Computed values

With PBE, we obtain for a neutral Cu interstitial in Ge5Si7 (space group Cm) (24-atom cell) a largest atomic shift in the host crystal of 0.087 Å.
Calculations on a (100) slab of GaAl4As5 (space group Imm2) (4.1 Å film) with HSE06@PBE yield a calculated lowest direct bandgap of 2.565 eV.
Calculations on a (001) slab of altaite (PbTe) (16.4 Å film) with LDA (remark: doubtful: it includes the strain energy of another functional's geometry) yield a specific surface energy of 0.3 J/m2.
Calculations on the (010) surface of In2GaAlP4 (space group Cm) (4.0 Å film) with HSE06@PBE yield a calculated lowest direct bandgap of 2.786 eV.